{"formula": "rhombohedral C4 N1 Nb5", "sg": "No. 166", "xc": "SG4", "formation energy [eV per atom]": -0.8}
{"formula": "rhombohedral V4 W1", "sg": "No. 166", "xc": "RPA@r²SCAN", "formation energy [eV per atom]": 0.0}
{"formula": "Sc2SbSe", "sg": "R-3m", "xc": "r²SCAN+SOC", "remark": "doubtful: it includes the strain energy of another functional's geometry", "formation energy [eV per atom]": -1.5}
{"formula": "rhombohedral Cd1 La1 O1 P1", "sg": "No. 166", "xc": "r2SCAN", "formation energy [eV per atom]": -2.0}